Computed values

- rhombohedral Ag7 F12 Si1 in R-3: r2SCAN theoretical density 5.79 g cm⁻³
- orthorhombic intermetallic V₁₂PtAl₃ in Pmmm: r2SCAN theoretical density 6.72 g cm⁻³
- tetragonal Ba₅Fe₃F₁₉ (barium iron fluoride) in I4/m: r2SCAN+U theoretical density 4.76 g cm⁻³
- tetragonal La₂Au₄Sn₃Ge (lanthanum gold tin germanide) in P-4m2: r2SCAN theoretical density 10.5 g cm⁻³
- cubic ordered Nb₃Ga₀.₅Al₀.₅ in Pm-3: r2SCAN theoretical density 7.85 g cm⁻³
- tetragonal intermetallic Co₂NiPt₉ in P4/mmm: r2SCAN theoretical density 18.6 g cm⁻³
- tetragonal intermetallic Fe₃Pd₂ in P4/mmm: r2SCAN theoretical density 9.44 g cm⁻³
- tetragonal YAuSe₂ (yttrium gold selenide) in P-42₁m: r2SCAN theoretical density 7.64 g cm⁻³